DFT results

We ran HSE06 on hexagonal ScCsS2 (space group P6_3/mmc) (uniaxially strained by -4.5% along [1-100], zero transverse strain) and found that its computed minimum direct band gap is 3.365 eV, its E(ε) − E(0) is 15.60 meV/atom and its longitudinal stress in uniaxial tension (+) or compression (−) is -4.435 GPa. We ran GGA-PBEsol on orthorhombic TiO2 (space group Pna2_1) (cell parameters taken from GeO2) and found that its computed minimum direct band gap is 3.966 eV. As measured, unstrained TiO2 (anatase, I41/amd) has a smallest direct gap of 3.5 eV. When LiLaScCd (space group F-43m) is calculated with PET-OMat-S (machine-learned potential), the compression modulus is 41 GPa. When cubic RhMn (space group Pm-3m) is calculated with PBEsol+DMFT (remark: not the ground state), the highest long-lived on-site d-electron moment in the paramagnetic (PM) phase is 3.837 μB and the largest instantaneous d-shell magnetic moment is 3.960 μB.